First-principles data

Q: What does optB86b-vdW give for AuTlSe in Pmma?
A: The E_f is -0.22 eV atom⁻¹.

Q: What does r2SCAN+rVV10 give for PO in P-1?
A: The E_f is -1.48 eV atom⁻¹.

Q: What does r2SCAN+U give for VCuF₄ in Cmmm (remark: the magnetic order is undecided)?
A: The max. atomic moment is 1.88 μ_B, the absolute spin polarisation at the Fermi level is 100 % and the energy of the lowest non-ferromagnetic order relative to the ferromagnetic state is -28 meV per magnetic atom.

Q: What does r2SCAN meta-GGA give for the (100) surface of PtIrMn₂ in P4/mmm?
A: The surface energy is 2.36 J/m2.

Task: estimate the r2SCAN meta-GGA result for Sn₂MgY₃ in Immm.
Answer: average volume per atom 27.7 Å^3/atom

Q: What does r2SCAN meta-GGA give for MgMn3Ge2 in P4mm (remark: the magnetic order is undecided)?
A: The max. atomic moment is 4.23 μ_B, the net magnetization is 0.56 T, the absolute spin polarisation at the Fermi level is 24 % and the energy of the lowest non-ferromagnetic order relative to the ferromagnetic state is -60 meV per magnetic atom.

Task: estimate the r2SCAN+DMFT at 600 K with a fixed double counting, paramagnetic result for ScFeSi in P-62m (double counting: fixed, bands: r2scan, kelvin: 600).
Answer: paramagnetic DMFT band gap 0.0 eV, largest persistent on-site moment along one axis in the paramagnetic DMFT solution 1.00 μ_B and largest equal-time local moment ⟨m_z²⟩^(1/2) from dynamical mean-field theory (DMFT) 1.98 μ_B

Q: What does r2SCAN meta-GGA give for the (100) surface of Fe₄Bi₂O₉ in Pbam?
A: The surface energy is 0.83 J/m2.

Task: estimate the r2SCAN meta-GGA result for CaHfGe2 in Pnma.
Answer: E_f -0.60 eV atom⁻¹

Task: estimate the r2SCAN meta-GGA result for InZn₃Cu₃ in P4/nmm.
Answer: E_f -0.08 eV atom⁻¹

Q: What does HSE06 hybrid DFT give for alpha-Mg₂SiO₄?
A: The net magnetization is 0.00 μB/atom.

Q: What does r2SCAN meta-GGA give for Ca₂B₆O₁₁ in P4bm?
A: The E_f is -2.71 eV atom⁻¹.
As measured, Ca2B6O11 (phase not stated) has a formation enthalpy of -1290 kcal/mol (single crystal, 298 K).